## baddeleyite (zirconia), germanium dopant on a zirconium site, q = -2
DFT (r2SCAN) results
remark: such values missed their lab check, which had only other elements
initial-state shift in Zr 3d core-electron binding energy (ΔCEBE) from its perfect-crystal value, for a single atom 3.1 Å from the defect center: -0.34 eV
average change in zirconium 3d binding energy from its perfect-crystal value for 2 atoms 3.4 Å from the defect center (initial-state approximation): -0.41 eV
average change in zirconium 3d binding energy from its perfect-crystal value for 2 atoms 3.6 Å from the defect center (initial-state approximation): -0.42 eV
initial-state shift in Zr 3d core-electron binding energy (ΔCEBE) from its perfect-crystal value, for a single atom 3.8 Å from the defect center: -0.44 eV
initial-state shift in Zr 3d core-electron binding energy (ΔCEBE) from its perfect-crystal value, for a single atom 4.1 Å from the defect center: -0.44 eV